{"compound": "polar orthorhombic (Pca21) ZrO2 with Ge on 6.25% of the cation sites and Ti on 6.25% of the cation sites", "system": "stress-free, one quasi-random Zr28Ge2Ti2O64 cell, lowest unconstrained path found for polarization reversal in 32 formula units", "method": "r²SCAN+rVV10", "remark": "the polar phase is strongly distorted", "V‡ per cation site [Å3]": 33.84, "theoretical band gap Eg (at the transition state) [eV]": 3.59}
{"compound": "bare Ir(111)", "system": "F atom (in F3S; bonded to S; one of 3 alike) of reacted SF4 (split into F3S (on Ir) and F (on Ir)), coverage 0.98 per nm²", "method": "r²SCAN ΔSCF on r²SCAN+rVV10 geometries", "remark": "not checked against measurements; other products may be lower", "ΔEB(F 1s) + Φ(adsorbate-free surface), relative to the average over 4 F bonded to S in gaseous SF₄ [eV]": -4.23, "initial-state part of the F 1s shift (relative to F bonded to S in gaseous SF4, a mean over 4 such atoms, after adding the adsorbate-free surface's work function) [eV]": -0.85, "final-state (screening) part of the F 1s shift (relative to F bonded to S in gaseous SF4, a mean over 4 such atoms, after adding the adsorbate-free surface's work function) [eV]": -3.38}
{"compound": "gaseous PtH(CH3)2Br(CO)2", "method": "ωB97X-D3(BJ)", "dipole moment [D]": 4.50}
{"compound": "elementary step SiH₂I₂* → SiH₂I* + I* on the Si termination of C54-TiSi₂(111) at 8.8 nm⁻² Si precoverage", "system": "slab cell with a surface area of 1.36 nm²", "method": "RPBE//rev-vdW-DF2", "reverse activation barrier from the separately adsorbed products [eV]": 1.23, "ETS relative to the gas-phase reactant [eV]": 0.84}
{"compound": "intermediate in the aqueous cleavage of the Ge-O bond of Ge(OH)3-OSiH3 (a cluster model of SiGe's oxide) by water", "system": "1 further explicit water, in pure water, associative path; at this point: adduct", "method": "ωB97M-V/SMD//B3LYP-D4", "WBI of the Ge–O bond to the leaving group": 0.64, "IAO-derived charge of the germanium center [e]": 1.74, "IAO charge on the leaving O [e]": -1.00}
{"compound": "polar orthorhombic HfO₂ whose cation sites are 3.12% Al and 3.12% Sc, with 1.56% of the O sites vacant to compensate", "system": "fully relaxed, one Hf₃₀AlScO₆₃ special quasirandom structure (SQS), single-domain, x_1 along the long axis and x_3 along P, with P referenced to fluorite", "method": "r²SCAN+rVV10", "remark": "not checked against measurements", "elastic stiffness C44 [GPa]": 94, "elastic stiffness C55 [GPa]": 86, "elastic stiffness C66 [GPa]": 130}
{"compound": "HCOOH* dissociating to HCO* + OH* on Rh(111) carrying 1.3 preadsorbed (Cp) per square nanometre", "system": "slab cell with a surface area of 1.57 nm²", "method": "rev-vdW-DF2", "C-O bond length in the transition state (breaking bond) [Å]": 2.01, "absolute value of the transition-state imaginary frequency, frozen slab [cm⁻¹]": 245, "Bader charge on the adsorbate in the transition state (net) [e]": -0.63, "ZPE correction to the forward barrier [eV]": -0.05}
{"compound": "F-43m AlSb containing 5.4×10²⁰ cm⁻³ of C_Al defects (3.12% of Al sites)", "system": "periodic dopant array, charge state q = 0, cell fixed to the undoped r2SCAN+rVV10 lattice, no SOC", "method": "TASK on r²SCAN geometries", "remark": "not checked against measurements; one dopant per cell can't show mixed charge states", "number of itinerant carriers in the host bands per dopant": 0.00}
{"compound": "reaction AlCpCl2* → AlCl2* + (Cp)* on Al/Cu-terminated θ-CuAl2(101)", "method": "harmonic transition-state theory on rev-vdW-DF2", "remark": "this method missed its lab check on barriers", "log10 of the forward rate constant in s⁻¹ at 200 °C": 6.7, "log10 of the forward rate constant in s⁻¹ at 300 °C": 7.7, "log10 of the forward rate constant in s⁻¹ at 400 °C": 8.5, "log₁₀(k_−1/s⁻¹), reverse step, per site with θ = 1 for each reacting adsorbate, T = 300 °C": 9.0, "reactive sticking coefficient at 300 °C (log10)": 0.0}
{"compound": "OH/H-terminated Si₀.₅Ge₀.₅(100) (OH on Si and H on Ge of each dimer, alternating sides along the row)", "system": "surface Ge atom (bonded to H and 2 Ge, and to Zn of the adsorbate; 1.4 Å below the adsorbate-free surface's top heavy atom) beside reacted ZnEt2 (split into C2H5Zn (on Ge and O) and C2H5 (on Si)), 0.82 nm⁻² coverage", "method": "HSE06 ΔSCF on r²SCAN+rVV10 geometries", "remark": "its lab check passed, but had no case like this; one random arrangement of the alloy; a 3p hole stands in for the 3d one; other products may be lower", "Ge 3d5/2 binding energy (referenced to the vacuum level of the adsorbate-free surface, calibrated to one measured line) [eV]": 33.35, "binding energy offset of the germanium 3d5/2 photoemission peak from the substrate's own peak [eV]": -0.07}
{"compound": "reaction Si3H8* + F* → SiH3SiH2SiH2* + HF* on Si-terminated IrSi(011) (axes b < a < c) precovered with 5.1 F per nm²", "system": "slab cell with a surface area of 1.57 nm²", "method": "harmonic transition-state theory on RPBE//rev-vdW-DF2", "remark": "the barrier may be too high, as the path starts above the reactants' lowest state; the layer rearranges into a higher form than its reference, and a lower one may exist; only an estimate, as no saddle converged; further bonds break past the saddle", "log₁₀(k_−1/s⁻¹), reverse step, per site with θ = 1 for each reacting adsorbate, T = 300 °C": -10.0}
{"compound": "gas-phase reaction Hf(CH3O)(MeCp)2(CH3) + SiH(NH2)3 → HfH(CH3O)(MeCp)(CH3) + Si(NH2)3(cyclo[C(CH3)CHCHCHCH])", "system": "second reactant: a molecular model of a hydride on nitride; surface modeled: silicon nitride", "method": "PW6B95-D3(BJ)//ωB97X-D3(BJ)", "remark": "not checked against measurements", "enthalpy change of the reaction at 298 K [kJ/mol]": 177.2}
{"compound": "bare (101̄0) face of GaN", "system": "Cl atom (in Cl3Si; bonded to Si, and to Ga of the surface) of reacted SiCl4 (split into Cl3Si (on Ga and N) and Cl (on Ga)), 1.01 nm⁻² coverage", "method": "PBEsol ΔSCF on r²SCAN+rVV10 geometries", "remark": "not checked against measurements; other products may be lower", "chemical shift ΔEb of the chlorine 2p3/2 binding energy relative to chlorine bonded to silicon in SiCl₄ vapour [eV]": -1.31}
{"compound": "amorphous indium-gallium oxide (1:2 In:Ga)", "system": "H atom (neighbours Ga at 1.62 Å (which has 4 O), Ga at 1.93 Å (5 O); nearest O at 2.44 and 2.59 Å) at an O vacancy holding one H (charge 0; as H on metal; the missing O was bonded to 3 Ga; nearest metals Ga at 1.6 Å, Ga at 2.2 Å, Ga at 2.6 Å, Ga at 2.8 Å and Ga at 3.1 Å)", "method": "HSE06 on r²SCAN geometries", "remark": "a learned potential made the glass; this form is never the stable one in HSE06", "local s spin magnetization inside the PAW sphere [electrons]": 0.006}
{"compound": "polar orthorhombic ZrO₂ (space group Pca2_1) with 3.12% of the cations replaced by Ga and 3.12% by V", "system": "fully relaxed, single Zr₃₀GaVO₆₄ SQS", "method": "r²SCAN+rVV10", "mean Z* of Ga [e]": 3.66, "mean Z* of Zr [e]": 5.39, "mean Z* of V [e]": 5.69, "mean Z* of O [e]": -2.67}
{"compound": "B-Nb₂O₅", "space_group": "C2/c, monoclinic", "system": "Alᵢ", "method": "HSE06 hybrid DFT", "remark": "a lower state may be missing; the host's gap is unsure; this method missed its lab check", "trap depth Ec − Et (+3/+2) [eV]": 0.48}
{"compound": "gas-phase ligand exchange between SiHI₂CH₂CH₃ and Zn(C₂H₅)₂ to form SiI₂(CH₂CH₃)₂ and ZnH(C₂H₅)", "method": "transition-state theory with Eckart tunneling on PBE0-D3(BJ)//ωB97X-D3(BJ)", "remark": "not checked against measurements", "log₁₀[k∞(100 °C)/(cm³ molec⁻¹ s⁻¹)]": -29.9, "log₁₀[k∞(200 °C)/(cm³ molec⁻¹ s⁻¹)]": -27.1, "log₁₀[k∞(300 °C)/(cm³ molec⁻¹ s⁻¹)]": -25.2, "log₁₀[k∞(400 °C)/(cm³ molec⁻¹ s⁻¹)]": -23.9}
{"compound": "one Re atom on free-standing monolayer 1H-MoTe2 with O in place of one Te of the upper face", "system": "where it lands from above", "method": "r²SCAN+rVV10", "Bader charge on the Re atom [e]": 0.29, "Hirshfeld spin moment of Re [Bohr magnetons]": 0.28, "N↑ − N↓ [Bohr magnetons]": 1, "nearest-neighbour Re–O distance [Å]": 2.15, "nearest-neighbour Re–Mo distance [Å]": 2.54, "nearest-neighbour Re–Te distance [Å]": 2.66}
{"compound": "a-InGaZnO (In:Ga:Zn = 2:1:3)", "system": "O atom (of those within 4 Å) whose 1s level changes most at an O vacancy holding two H (charge 0)", "method": "HSE06 on r²SCAN geometries", "remark": "such values missed their lab check; a learned potential made the glass", "mean absolute nuclear quadrupole coupling constant C_Q of oxygen-17 across 7 sites [MHz]": 3.18, "minimum absolute nuclear quadrupole coupling constant C_Q of oxygen-17 among 7 sites [MHz]": 1.31, "maximum absolute nuclear quadrupole coupling constant C_Q of oxygen-17 among 7 sites [MHz]": 4.49, "SD (1σ) of abs(C_Q) for ¹⁷O over 7 sites [MHz]": 1.05}
{"compound": "gaseous W(CO)5(NMe3)⁻", "system": "doublet, anion of: pentacarbonyl(trimethylamine)tungsten", "method": "ωB97X-D3(BJ)", "center-to-ligand d_min(W–C) [Å]": 1.948, "center-to-ligand d_max(W–C) [Å]": 2.036, "tungsten–nitrogen distance [Å]": 2.744, "smallest C–W–C valence angle [deg]": 89, "θ_max(C–W–C) [deg]": 174, "smallest ∠(C–W–N) [deg]": 85}
{"compound": "bare m-ZrO₂(001) surface", "system": "ordered monolayer of the thiol C18H38S (R-SH → RS* + H*, R = octadecyl, H* on a surface anion), surface density 2.48 molecules per nm², 2 in each cell", "method": "rev-vdW-DF2", "remark": "includes a rearrangement of the surface", "tail gauche bond count [per cell]": 0, "mean count of surface attachment bonds [per molecule]": 1.5, "avg. bond length, adsorbate S to substrate Zr [Å]": 2.67}
{"compound": "gaseous Rh(iPr-amd)(C2H4)", "system": "name: (N,N'-diisopropylacetamidinato)(ethylene)rhodium", "method": "ωB97M-V without VV10//ωB97X-D3(BJ)", "remark": "not checked against measurements", "mean static electronic polarizability ⟨α⟩ [Å3]": 26.1}
{"compound": "one Sc atom on free-standing monolayer 1H-WSe2 with a vacancy of one W and all its six Se neighbours", "system": "at its deepest site", "method": "r²SCAN+rVV10", "atom–sheet distance, measured from the sheet's mid-plane [Å]": 0.00, "Bader charge on the Sc atom [e]": 1.57, "Hirshfeld spin moment of Sc [Bohr magnetons]": 0.07, "N↑ − N↓ [Bohr magnetons]": 1, "nearest-neighbour Sc–W distance [Å]": 3.01}
{"compound": "the gas-phase abstraction MoOCl3 + SiCl3 → MoOCl2 + SiCl4", "method": "ωB97X-D3(BJ)", "partial atomic charge (Hirshfeld) on Mo in product 1 [e]": 0.73, "new Si–Cl bond length in the second product [Å]": 2.02, "Mayer's bond order for the new silicon-chlorine bond in the second-listed product": 1.25, "Hirshfeld charge of the silicon atom in the second product [e]": 0.34}
{"compound": "7-cation-layer free-standing (0001) slab of hexagonal wurtzite GaN (P63mc)", "system": "2×2 cell (35 Å²), OH⁻ on the +P face and H⁺ on the −P face, 3 each, 1 In-for-Ga substitution(s) in the outermost cation layer at the −P surface", "method": "r²SCAN on r²SCAN+rVV10 geometries", "remark": "not checked against measurements", "solution energy (taking up wurtzite InN and giving off wurtzite GaN) [eV per In]": 0.560}
{"compound": "elementary step CH₃OH* → CH₂OH* + H* on the Ru(101̄5) surface precovered by 1.2 chd nm⁻²", "system": "1.69 nm² cell, chd: 1,3-cyclohexadiene", "method": "harmonic transition-state theory on optB88-vdW//rev-vdW-DF2", "remark": "the same calculation in rev-vdW-DF2 missed its lab check on clean surfaces' barriers; any barrier to entering the layer is left out", "log10 of the probability of reaction per impinging gas molecule at 300 °C, provided the layer does not block it": -1.9}
{"compound": "surface reaction SiH₃Cl* → SiH₂Cl* + H* on NiSi (111), Ni/Si-terminated, carrying 1.9 Cp per nm² beforehand", "system": "slab cell with a surface area of 1.54 nm²", "method": "harmonic transition-state theory on RPBE//rev-vdW-DF2", "remark": "an adsorbed state may be short-lived; the surface itself rearranges; the reactant is unbound in this method, so this means little", "log10 of the forward rate constant in s⁻¹ at 200 °C": 11.0, "log10 of the forward rate constant in s⁻¹ at 300 °C": 11.2, "log10 of the forward rate constant in s⁻¹ at 400 °C": 11.4}
{"compound": "amorphous InGaZnO4 of low density (4.75 g/cm³)", "system": "O atom (bonded to 2 In and 1 Ga; to 2 In, 1 Ga and 1 Zn without the defect; 3.17 Å from the defect) at an O vacancy with one H 4.1 Å away (charge +1; as H on metal; the missing O was bonded to 2 Ga and 1 Zn; the metals nearest to the vacant site are Zn at 2.0 Å, Ga at 2.5 Å, Ga at 3.3 Å, In at 3.6 Å and In at 3.7 Å)", "method": "HSE06 on r²SCAN geometries", "remark": "such values missed their lab check; a learned potential made the glass; includes a lasting rearrangement of the glass", "C_Q (e²qQ/h) of ¹⁷O [MHz]": 4.53}
{"compound": "the gas-phase abstraction SiH(N(CH3)2)3 + NH2 → SiH(N(CH2)(CH3))(N(CH3)2)2 + NH3", "method": "PBE0-D3(BJ)//ωB97X-D3(BJ)", "remark": "the same calculation in ωB97M-V missed its lab check on activation energies", "ΔH‡ (298 K, doublet path, vs. separated reactants) [kJ/mol]": -8.4}
{"compound": "polar orthorhombic HfO₂", "space_group": "Pca2₁, orthorhombic", "system": "(Ti_Hf + V_O) complex, charge -2, spin 1, on the O site with 4 Hf at a mean 2.18 Å, about C1 symmetry, nucleus: Ti with 6 O at 2.19 to 2.36 Å, part of the defect and with the most spin", "method": "HSE06 hybrid DFT", "remark": "transition-metal guests' couplings missed their lab check; the electron may be partly the host's own; the orbital term is left out, and may be large", "A_dip(⁴⁷Ti) (A∥ = A_iso + 2A_dip) [MHz]": -3.09}
{"compound": "diamond cubic Si", "space_group": "Fd3̄m, cubic", "system": "(B_Si + N_Si) complex, total magnetic moment 0 μB for q = 0 and 1 μB for q = -1", "method": "DD-r²SCAN", "trap level Et − Ev (0/-1) [eV]": 0.88, "trap depth Ec − Et (0/-1) [eV]": 0.27}
{"compound": "O_i in a-In-Ga-Zn-O (In:Ga:Zn = 1:2:1)", "system": "mean over sites, Fermi level at the conduction band minimum, against ½O₂", "method": "HSE06 (relaxed in HSE06)", "remark": "a learned potential made the glass; not checked against measurements, and a related check on crystals missed", "ΔEf (charge -1) [eV]": 0.20}